According to r2SCAN, a neutral In monovacancy in ScNi2In (space group Fm-3m, no. 225) (μ_In at the In-rich limit) (remark: ends as Ni on In's site beside a vacancy of Ni) has an E_f of 1.72 eV.